Simulation summary

Task: estimate the PBE0-D3(BJ) result for gaseous Hf(OMe)4(NMe3).
Answer: shortest Hf–O bond distance between the central atom and a ligand 1.921 angstrom, max. Hf-O bond length (central atom to ligand) 1.962 angstrom, R(Hf-N), central atom-ligand 2.464 angstrom, central Hf atomic charge from intrinsic atomic orbitals 1.57 e and central-atom Hf charge from Bader charge analysis 2.69 e

Task: estimate the PBE0-D3(BJ) result for gaseous Hf(OMe)4(NH3).
Answer: shortest Hf–O bond distance between the central atom and a ligand 1.920 angstrom, max. Hf-O bond length (central atom to ligand) 1.965 angstrom, R(Hf-N), central atom-ligand 2.415 angstrom, central Hf atomic charge from intrinsic atomic orbitals 1.58 e and central-atom Hf charge from Bader charge analysis 2.69 e

Q: What does ωB97X-D3(BJ) give for gaseous Hf(OMe)4(NCMe)⁺ (doublet, cation of: (acetonitrile)tetramethoxohafnium)?
A: The shortest distance from the central hafnium atom to a ligand oxygen atom is 1.906 angstrom, the maximum centre-to-ligand Hf–O distance is 2.270 angstrom, the Hf-N internuclear distance is 2.298 angstrom, the θ<sub>min</sub>(N–Hf–O) is 93 °, the largest N–Hf–O bond angle is 175 ° and the minimum O-Hf-O angle is 82 °.